Computed values

formula	space group	system	method	density of states within about 0.2 eV of the Fermi level [states/eV per atom]
ordered Ga2Se1.5Te1.5	C2/m	lattice parameters set to Sb4Se3Te3 values	LDA	0.463
CuSnO2	-	two-dimensional crystal, +1.6% in-plane biaxial strain	PBE	0.266